PBE run on WMoGe2Si2 in Cm, (010) surface, 4.9 Å film finished: E_vac − E_F = 4.6 eV
PBE run on ScV2N2Br in P-6m2 finished: length of lattice vector a = 3.118 Å, c-axis lattice parameter = 9.373 Å, ρ = 5.362 g/cc, nearest-neighbor distance averaged over all atoms = 2.113 Å, min. internuclear distance = 1.997 Å
PBEsol run on B2NP, (11-20) surface slab, roughly 7 angstroms thick, using the ordered phase's crystallographic axes, outermost phosphorus atoms replaced by antimony finished: calculated smallest valence-to-conduction band gap at the same k-point = 0.724 eV
PW91 run on Al2NP (11-20) in #156, 6.9 Å thick film finished: E_vac − E_CBM = 3.6 eV
LDA run on MgZnSSe in P3m1, (11-20) surface, 12.1 Å film finished: E_vac − E_CBM = 4.0 eV
vdW-DF-cx run on La2TeI2 in #166 finished: DOS near E_F (about ±0.2 eV) = 0.477 states/eV per atom
HSEsol run on In6PAs5 in #6, Sb dopant on an As site (Sb_As) (site 4 of 5), site fraction 1/10 finished: calculated largest energy gap near the Fermi level = 0.294 eV, calculated highest occupied to lowest unoccupied eigenvalue gap = 0.294 eV
PBE run on tantalum silicide (TaSi2) in #70, Zr dopant on a Ta site (Zr_Ta), dopant: Zr, 25% finished: DOS near E_F (about ±0.4 eV) = 0.311 states/eV per atom
PBEsol run on t-HfO2 (100), 5.3 Å thick film finished: VBM depth below vacuum = 4.7 eV
EAM (force field) run on intermetallic WPtPd in #44 (remark: without LO-TO splitting) finished: ω_max(Γ) = 169 cm⁻¹
PBE run on copper antimonide (Cu2Sb), (001) surface slab, roughly 12 angstroms thick finished: DOS near E_F (about ±0.2 eV) = 0.399 states/eV per atom
PBEsol run on cadmium oxide (CdO) in #216, neutral Cd vacancy (V_Cd), periodic cell with 32 atoms (remark: doubtful: the moment doesn't fit the electron count, so bands are partly filled on this k-mesh) finished: M_tot per cell = 1.768 Bohr magnetons, largest single-site spin moment (m_max) = 0.212 Bohr magnetons